| crystal | symmetry | functional | remark | ΔE_mix vs. Fm-3m Ba2IrNiO6 and Fm-3m Sr2IrNiO6 [meV per atom] |
|---|---|---|---|---|
| NiIrSrBaO6 | F-43m | MACE-MPA-0 (machine-learned potential) | doubtful: the cell and its end members may not have kept one structure | 4.979 |